DFT results

Formula & Space group & Method & NN Ge–Ge separation [angstrom] & First-neighbor distance r(Al–Ge) [angstrom] & First-neighbor distance r(Pd–Ge) [angstrom] & First-neighbor distance r(La–Ge) [angstrom] \\
\hline
LaPdAlGe$_{2}$ & I$\bar{4}$m2 & r2SCAN & 2.56 & 2.57 & 2.57 & 3.24 \\